{"formula": "Σ29 (520)[001] symmetric tilt grain boundary in bcc Mo", "xc": "r²SCAN", "remark": "this method missed its lab check", "grain boundary energy [J/m^2]": 2.178, "area-normalised excess volume [angstrom]": 0.25}
{"formula": "MgCp2 adsorbed on β-Si3N4(0001) with 6.0 OH and 6.0 NH per nm²", "case": "molecularly adsorbed at 0.67 per nm²", "xc": "r2SCAN+rVV10", "remark": "the surface is metastable, as it has a lower form", "E_def,surf [eV]": 0.34, "ΔE_def of the adsorbate [eV]": 0.52, "interaction energy between the deformed adsorbate and the deformed surface [eV]": -1.48, "nonlocal dispersion component of E_ads [eV]": -0.50}
{"formula": "intermediate in the gas-phase ligand-exchange reaction IrF₆ + SiCl₄ → IrClF₅ + SiCl₃F", "case": "quartet, whose only reacting bonds are the old Ir-F and the new Si-F", "xc": "ωB97X-D3(BJ)", "iridium–fluorine distance for the bond that the reaction cleaves [angstrom]": 2.14, "Mayer bond order of the Ir–F bond broken in the reaction": 0.22, "silicon–chlorine distance for the bond that the reaction cleaves [angstrom]": 3.83, "Mayer bond order of the Si–Cl bond broken in the reaction": 0.03, "Ir-Cl internuclear distance for the bond formed in going from reactants to products [angstrom]": 3.89, "Mayer bond order of the Ir–Cl bond formed in the reaction": 0.00}
{"formula": "Tc–Hf pair (neutral atoms, isolated)", "case": "lowest electronic state found, classical scattering, repulsive part of the potential, vs. center-of-mass energy", "xc": "scalar-relativistic PBE0", "remark": "not checked against measurements", "elastic momentum-transfer cross section Q_m at 100 eV [Å²]": 4.58, "elastic momentum-transfer cross section Q_m at 300 eV [Å²]": 3.13, "elastic momentum-transfer cross section Q_m at 1000 eV [Å²]": 1.88, "elastic momentum-transfer cross section Q_m at 3000 eV [Å²]": 1.06}